{"compound": "tetragonal Na2NbO4Tl", "space_group": "No. 121", "method": "mBJ", "calculated band-gap energy [eV]": 4.8}